Calculated properties

trigonal CsInVCl6 (P312, trigonal); DFT (LDA) (remark: not the ground state); magnetization M: 0.33 Bohr magnetons per atom
trigonal Ca2IrZn6 (P-3m1, trigonal), (10-10) slab, film thickness 9.6 Å; DFT-PBEsol; surface energy: 0.88 J m-2
WC-type HfS, (11-20) slab, film thickness 6.7 Å; TASK (remark: doubtful: so small a gap may close between the k-points); theoretical bandgap: 0.09 eV
triclinic LiHAlPO5 (P-1, triclinic), Sn incorporated on the P sublattice, 1/4 substitution; DFT-r2SCAN; total spin moment m_s of the cell: 1 μB; largest on-site spin moment: 0.749 μB